Computed values

Compound & Space group & Case & Functional & Remark & Result & lab value \\
\hline
MoWGe2Si2 & Cmmm & - & PET-OMAD-S (machine-learned potential) & without LO-TO splitting & top zone-centre optical mode 375 1/cm & - \\
Ti-Ir compound TiIr & Cmmm & - & r2SCAN+SOC & - & density of electronic states g(E) within roughly 0.4 eV on either side of the Fermi level 0.655 states/eV per atom & - \\
Cu2Ga2Te3S & C2 & - & DFT (PBEsol) & - & bulk modulus 62 GPa & - \\
Ti2TaBi & P4/mmm & - & DFT (PBEsol) & - & volume 18.4 A^3/atom & - \\
PtS (platinum sulfide) & P42/m & -4.5% axial strain in the [110] direction & TPSSh & - & computed min. direct gap 0.929 eV & unstrained PtS (P42/mmc): optical gap = 0.8 eV (298 K) \\
NaTl4Br3I2 & C2/m & - & HSE06 hybrid DFT & - & ΔHf -1.03 eV atom⁻¹ & - \\
Cs2KZrOBr5 & I4mm & - & GW (G0W0@HSE06) & - & computed band-gap energy 5.90 eV & - \\
La2AlTe (lanthanum aluminum telluride) & P4/mmm & constrained to the La2GaTe lattice & HSE06 hybrid DFT & - & computed band-gap energy 0.00 eV & - \\
HfZr2MoN4 & P3m1 & - & r2SCAN meta-GGA & - & volume 11.4 A^3/atom & - \\
La-Pt-Zn compound LaPt4Zn2 & I4/mmm & - & rMS-RPBEl & - & computed band-gap energy 0.00 eV & - \\
MgAg2GeSe4 & I-4 & - & r2SCAN meta-GGA & - & volume 25.8 A^3/atom & - \\
WSe3 (tungsten selenide) & Im-3 & -2% equibiaxial strain in (001) & DFT (PBEsol) & - & strain energy 12.27 meV atom⁻¹; average in-plane stress (tensile positive) -4.836 GPa & - \\